Simulation summary

## amorphous In-Ga-Zn oxide (In:Ga:Zn = 1:3:2), Zn atom (bonded to 4 O; 3.02 Å from the defect) at an O vacancy (charge +2; the missing O was bonded to 1 In, 1 Ga and 1 Zn; nearest metals In at 2.2 Å, Ga at 2.5 Å, Zn at 2.7 Å, Zn at 3.0 Å and Ga at 3.8 Å)
HSE06 on r²SCAN geometries results
remark: such values missed their lab check; a learned potential made the glass; includes a lasting rearrangement of the glass
quadrupole coupling C_Q of ⁶⁷Zn: 40.4 MHz

## amorphous In-Ga-Zn oxide (In:Ga:Zn = 5:1:3), Zn atom (bonded to 4 O; 3.75 Å from the defect) at an O vacancy holding one H (charge +1; as H on metal; the missing O was bonded to 2 In and 1 Zn; nearest metals In at 2.1 Å, In at 2.1 Å, Zn at 2.2 Å, In at 3.2 Å and Zn at 3.2 Å)
LAK on r²SCAN geometries results
remark: such values missed their lab check; a learned potential made the glass; the sign means little, as η is near 1
quadrupole coupling C_Q of ⁶⁷Zn: 15.7 MHz

## a-InGaZnO$_{4}$, Zn atom (neighbours O at 1.91, 1.91, 1.97 and 2.39 Å; nearest metal Ga at 2.84 Å; 2.69 Å from the defect) at an O vacancy (charge +2; the missing O was bonded to 1 In, 1 Ga and 1 Zn; nearest metals In at 2.2 Å, Ga at 2.4 Å, Zn at 2.7 Å, Zn at 2.8 Å and In at 3.2 Å)
HSE06 on r²SCAN geometries results
remark: such values missed their lab check; a learned potential made the glass
quadrupole coupling C_Q of ⁶⁷Zn: 40.7 MHz
field-gradient asymmetry η: 0.56

## amorphous phase of In-Ga-Zn-O with 1:1:4 cation stoichiometry, Zn atom (bonded to 5 O; 2.49 Å from the defect) at interstitial H (charge +1; as a hydroxyl; nearest metals In at 2.5 Å, Zn at 2.5 Å, Zn at 2.5 Å, Zn at 2.7 Å and In at 2.8 Å)
r2SCAN results
remark: such values missed their lab check; a learned potential made the glass; includes a lasting rearrangement of the glass
quadrupole coupling C_Q of ⁶⁷Zn: 17.3 MHz
field-gradient asymmetry η: 0.15

## amorphous In-Ga-Zn oxide (In:Ga:Zn = 2:2:1), Zn atom (bonded to 4 O at 1.91 to 2.02 Å), defect-free, quenched sample 8
r2SCAN results
remark: such values missed their lab check; a learned potential made the glass
quadrupole coupling C_Q of ⁶⁷Zn: 17.4 MHz
field-gradient asymmetry η: 0.80

## amorphous phase of In-Ga-Zn-O with 1:1:2 cation stoichiometry, Zn atom (bonded to 4 O; 3.34 Å from the defect) at an O vacancy (charge +2; the missing O was bonded to 1 In and 3 Zn; nearest metals Zn at 2.0 Å, Zn at 2.0 Å, Zn at 2.3 Å, In at 2.4 Å and In at 3.3 Å)
r2SCAN results
remark: such values missed their lab check; a learned potential made the glass; includes a lasting rearrangement of the glass
quadrupole coupling C_Q of ⁶⁷Zn: 21.4 MHz
field-gradient asymmetry η: 0.70

## amorphous In-Zn oxide (In:Zn = 1:5), Zn atom (bonded to 5 O; 3.44 Å from the defect) at interstitial H (charge -1; as H on metal; nearest metals Zn at 1.7 Å, Zn at 1.9 Å, In at 2.5 Å, Zn at 2.6 Å and Zn at 2.7 Å)
LAK on r²SCAN geometries results
remark: such values missed their lab check; a learned potential made the glass; usually not the lowest form at this charge
quadrupole coupling C_Q of ⁶⁷Zn: 20.5 MHz

## amorphous InZnO_x (In/Zn = 1/2), Zn atom (bonded to 3 O; to 4 O without the defect; 1.74 Å from the defect) at an O vacancy (charge 0; the missing O was bonded to 1 In and 3 Zn; nearest metals In at 1.3 Å, Zn at 1.7 Å, Zn at 2.4 Å, Zn at 2.6 Å and Zn at 3.5 Å)
r2SCAN results
remark: such values missed their lab check; a learned potential made the glass
quadrupole coupling C_Q of ⁶⁷Zn: -17.9 MHz
field-gradient asymmetry η: 0.68

## amorphous In-Ga-Zn oxide (In:Ga:Zn = 1:4:1), Zn atom (bonded to 4 O at 1.89 to 2.14 Å), defect-free, quenched sample 1
r2SCAN results
remark: such values missed their lab check; a learned potential made the glass
quadrupole coupling C_Q of ⁶⁷Zn: 19.3 MHz
field-gradient asymmetry η: 0.76

## amorphous GaZnO_x (Ga/Zn = 1/5), Zn atom (bonded to 4 O; to 5 O without the defect; 2.69 Å from the defect) at an O vacancy holding one H (charge -1; as H on metal; the missing O was bonded to 4 Zn; nearest metals Zn at 1.8 Å, Zn at 1.8 Å, Zn at 2.2 Å, Zn at 2.7 Å and Zn at 3.3 Å)
LAK on r²SCAN geometries results
remark: such values missed their lab check; a learned potential made the glass; metals trap two of the electrons, and in HSE06 such forms are almost never as stable as charge +1
quadrupole coupling C_Q of ⁶⁷Zn: 17.5 MHz

## amorphous phase of In-Ga-Zn-O with 5:1:6 cation stoichiometry, Zn atom (bonded to 5 O at 1.97 to 2.10 Å), defect-free, quenched sample 4
LAK on r²SCAN geometries results
remark: such values missed their lab check; a learned potential made the glass; the sign means little, as η is near 1
quadrupole coupling C_Q of ⁶⁷Zn: 21.9 MHz

## amorphous phase of In-Ga-Zn-O with 3:2:1 cation stoichiometry, Zn atom (bonded to 4 O at 1.94 to 2.13 Å), defect-free, quenched sample 1
r2SCAN results
remark: such values missed their lab check; a learned potential made the glass
quadrupole coupling C_Q of ⁶⁷Zn: 26.6 MHz
field-gradient asymmetry η: 0.47